RbPtCrF7 in Cmcm was studied in PBE+U, where its volume equals 16 Å³ per atom.
hexagonal titanium disulfide in P63/mmc (-1.5% [0001] uniaxial strain) was studied in rVV10, where its mean transverse strain equals 0.141 %.
Within RPBE, monoclinic Ag5 F13 Ti2 in C2/m (+1.5% equibiaxial strain in (001), other strain components zero) (remark: doubtful) is found to have an electron effective mass of 3.05 electron masses.
Within PET-OMat-S (machine-learned potential), tetragonal Ca1 In2 Si2 in P4mm (+1.5% [001] uniaxial strain) is found to have a volume of 29 Å³ per atom.
monoclinic Mg2 O6 Si1 Sn1 in Cm was studied in DFT (r2SCAN) (remark: doubtful), where its lattice constant a equals 13.35 Å.
Within DFT (PBE), tetragonal C1 Hf1 N1 Zr1 in P4/mmm (pressurized to 4.5 GPa) is found to have a volume of 12 Å³ per atom.
Within PBEsol+U, trigonal Hf1 O6 Si1 Zr1 in P3m1 is found to have an electron effective mass of 1.47 electron masses.
Within rev-vdW-DF2, trigonal Mo1 Te8 V2 W1 in P3m1 ((0001)-plane biaxial strain: -1%) is found to have a lattice constant a of 3.523 Å, a lattice constant c of 27.82 Å, a density of 7.789 g/cm³, a mean distance to the nearest neighbour of 2.711 Å, a shortest distance from W to its first shell of neighbours of 2.734 Å and a longest distance from W to its first shell of neighbours of 2.735 Å.
A 2D sheet of Mo2 S3 Se1 (uniaxial strain of -0.75% parallel to the shortest primitive vector) was studied in DFT (PBE), where its electron effective mass equals 0.51 electron masses.
SnGeSi2O8 in C2 was studied in DFT (r2SCAN), where its volume equals 15 Å³ per atom.
Within DFT (PBE), GeSi3 in R3m is found to have a calculated band gap of 0.6 eV.
Within r2SCAN+D3(BJ), hexagonal bismuth tellurochloride in P63mc (+1.6% equibiaxial strain in (0001), other strain components zero) is found to have an energy relative to the unstrained cell of 2.740 meV/atom and a mean in-plane stress, positive in tension of 1.101 GPa.
Cd2ZnS2Se in P3m1 was studied in DFT (LDA), where its volume equals 23 Å³ per atom.
rhombohedral Cl1 I1 Li1 Na1 in R3m (pressurized to 2 GPa) was studied in DFT (PBE), where its lattice constant a equals 4.047 Å, its lattice constant c equals 19.91 Å, its density equals 3.393 g/cm³, its mean distance to the nearest neighbour equals 2.774 Å, its shortest distance from Cl to its first shell of neighbours equals 2.721 Å and its longest distance from Cl to its first shell of neighbours equals 2.789 Å.
rhombohedral Ag3 P1 S3 in R3c was studied in MS2 (remark: doubtful: it includes the strain energy of another functional's geometry), where its formation energy equals 0.0 eV per atom.
Within optB88-vdW, 3R β-indium(III) selenide ((0001)-plane biaxial strain: -1.5%) is found to have a calculated band gap of 0.0 eV. In the lab, unstrained In2Se3 (β, R-3m) shows a band gap of 1.31 eV.